1. gas-phase reaction SiH3(NsBu2) → SiH2 + HNsBu2: transition-state theory on r2SCAN-D4//PBE0-D3(BJ) (remark: not checked against measurements; the saddle lies below the separated products) log10 of the high-pressure rate constant in s⁻¹ (200 °C) -15.2, log10 of the high-pressure rate constant in s⁻¹ (300 °C) -10.3, log10 of the high-pressure rate constant in s⁻¹ (400 °C) -6.8
2. gas-phase reaction GaEt → GaH + C2H4: transition-state theory on ωB97M(2)//PBE0-D3(BJ) (remark: not checked against measurements; the saddle lies below the separated products) log10 of the high-pressure rate constant in s⁻¹ (200 °C) 1.4, log10 of the high-pressure rate constant in s⁻¹ (300 °C) 3.4, log10 of the high-pressure rate constant in s⁻¹ (400 °C) 4.8
3. gas-phase reaction Y(NiPr2)3 → YH(NiPr2)2 + iPrN=CMe2: transition-state theory on r2SCAN-D4//PBE0-D3(BJ) (remark: not checked against measurements; the saddle lies below the separated products) log10 of the high-pressure rate constant in s⁻¹ (200 °C) 1.9, log10 of the high-pressure rate constant in s⁻¹ (300 °C) 5.0, log10 of the high-pressure rate constant in s⁻¹ (400 °C) 6.2
4. gas-phase reaction Ga(nPr)3 → GaH(nPr)2 + propene: transition-state theory on PBE0-D3(BJ) (remark: not checked against measurements) log10 of the high-pressure rate constant in s⁻¹ (200 °C) -1.3, log10 of the high-pressure rate constant in s⁻¹ (300 °C) 1.4, log10 of the high-pressure rate constant in s⁻¹ (400 °C) 3.2
5. gas-phase reaction GaMe2(O2CH) → GaHMe2 + CO2: transition-state theory on CCSD(T)//PBE0-D3(BJ) (remark: not checked against measurements) log10 of the high-pressure rate constant in s⁻¹ (200 °C) -4.0, log10 of the high-pressure rate constant in s⁻¹ (300 °C) -0.9, log10 of the high-pressure rate constant in s⁻¹ (400 °C) 1.3
6. the gas-phase reaction ZnCl(OiPr) → ZnCl(OH) + propene: transition-state theory on ωB97M-V//PBE0-D3(BJ) (remark: not checked against measurements) log10 of the high-pressure rate constant in s⁻¹ (200 °C) -13.7, log10 of the high-pressure rate constant in s⁻¹ (300 °C) -8.8, log10 of the high-pressure rate constant in s⁻¹ (400 °C) -5.4
7. the gas-phase reaction GeMe3(NHEt) → GeHMe3 + HN=CHMe: transition-state theory on CCSD(T)//PBE0-D3(BJ) (remark: not checked against measurements) log10 of the high-pressure rate constant in s⁻¹ (200 °C) -21.7, log10 of the high-pressure rate constant in s⁻¹ (300 °C) -15.6, log10 of the high-pressure rate constant in s⁻¹ (400 °C) -11.3
8. gas-phase reaction GaH2(OEt) → GaH2(OH) + C2H4: transition-state theory on r2SCAN-D4//PBE0-D3(BJ) (remark: not checked against measurements) log10 of the high-pressure rate constant in s⁻¹ (200 °C) -13.9, log10 of the high-pressure rate constant in s⁻¹ (300 °C) -9.1, log10 of the high-pressure rate constant in s⁻¹ (400 °C) -5.7